1. tungsten titanium oxide (WTiO₄) in P2₁/c: DFT (PBE) mean atomic volume 11.2 A^3/atom
2. ZrHfMo4N6 in P-3m1: SevenNet-0 (machine-learned potential) mean atomic volume 10.8 A^3/atom
3. GdPt5 in P6/mmm: PET-OMat-S (machine-learned potential) mean atomic volume 18.5 A^3/atom
4. zinc manganese sulfide (ZnMnS₂) in R3m: r2SCAN meta-GGA (remark: not the ground state) computed Eg 1.01 eV
5. Nb1 S4 Te4 W3 in P3m1: DFT-LDA (remark: doubtful) DOS within ~0.4 eV of EF 0.265 states/eV per atom
6. Br5 Cl1 Fe1 Ni2 in P3m1: rVV10 magnetization M 0.89 μ_B/atom
7. rhenium molybdenum oxide (ReMoO₆) in P42₁2, using the WMoO₆ cell parameters: DFT (PBE) DOS within ~0.4 eV of EF 0.219 states/eV per atom
8. scandium aluminum nitride (ScAl₅N₆) in R3: SevenNet-l3i5 (machine-learned potential) (remark: without LO-TO splitting) ω_max(Γ) 751 cm⁻¹
9. Ga4Al2N3P3 in P3m1: DFT-LDA mean atomic volume 15.1 A^3/atom
10. N1 P1 Y2 in P4/mmm: HSE06 hybrid DFT computed Eg 0.00 eV
11. tungsten telluride (WTe₂) in Pmn2₁: r2SCAN+D3(BJ) DOS within ~0.4 eV of EF 0.245 states/eV per atom
12. As1 In2 P1 in P-4m2, -1.5% isotropic strain within the (001) plane: HSE06 hybrid DFT computed minimum direct energy gap 0.687 eV